First-principles data

RbCdBO₃ [No. 198]; r²SCAN; CBM effective mass 0.41 m_0
ThOsC₂ [No. 38]; HSE06, intrinsic part, bands filled at 300 K; intrinsic spin Hall conductivity calculated with HSE06 146 ħ/e S/cm; σ_SH (HSE06, spin ∥ spin current) 96 ħ/e S/cm
Na2BaO [P4/nmm]; r2SCAN+rVV10; E_form -1.22 eV per atom
Mg₄As₂S [No. 227]; r2SCAN+rVV10; DOS effective mass of electrons m_de 0.22 m_0; electron effective mass in the lightest direction 0.23 m_0; maximum directional electron effective mass 0.23 m_0; CB to CB+1 separation ΔE at the CBM k-point 2.33 eV; hole density-of-states effective mass 1.81 m_0; effective hole mass m_h* along the direction of smallest mass 0.85 m_0
NaLa₃I₄ [No. 164]; GGA-PBEsol; atomic volume 31.3 Å^3/atom
LiYCl₄ [No. 125]; r2SCAN+D4; magnetization M 0.00 Bohr magnetons per atom
CaPt2Al2 [I4/mmm]; r²SCAN; atomic volume 18.7 Å^3/atom
Sc₂NiPt [No. 225]; r²SCAN; atomic volume 16.7 Å^3/atom